At the MACE-MPA-0 (machine-learned potential) level, the neutral V(S) defect in TaMoS2Se2 (space group P-6m2) (24 atoms per supercell, pure elements as reference) (remark: doubtful: it includes the strain energy of another functional's geometry) shows a formation enthalpy of 2.51 eV. According to SevenNet-l3i5+D3(BJ) (machine-learned potential), the neutral V(Al) defect in GaAlO3 (space group R-3) (40 atoms per supercell, pure elements as reference) has a formation enthalpy of 11.99 eV.